* M-phase (P21/c) ZrO$_2$ (110) film with 8 layers of metal ions and vacuum on both sides, peroxo groups on both surfaces from 3 additional O per 39 Å² on each: r2SCAN+rVV10 (remark: not checked against measurements) mean bond length of O bound to 3 cations (at the surface) 2.08 Å, mean Bader charge of O bound to 3 cations (at the surface) -1.28 e, mean bond length of peroxide O bound to 1 cation (at the surface) 2.04 Å, mean Bader charge of peroxide O bound to 1 cation (at the surface) -0.57 e, mean bond length of peroxide O bound to 2 cations (at the surface) 2.18 Å, mean Bader charge of peroxide O bound to 2 cations (at the surface) -0.65 e
* 5-cation-layer free-standing (111) slab of cubic P$\bar{4}$3m HfO$_2$, at +3% biaxial strain, bare, held to its symmetry: r2SCAN+rVV10 (remark: not checked against measurements; keeps its phase only while its symmetry is held) mean bond length of O bound to 3 cations (at the polarization's negative face) 2.26 Å, mean Bader charge of O bound to 3 cations (at the polarization's negative face) -1.34 e, mean bond length of O bound to 4 cations (at the polarization's negative face) 2.21 Å, mean Bader charge of O bound to 4 cations (at the polarization's negative face) -1.33 e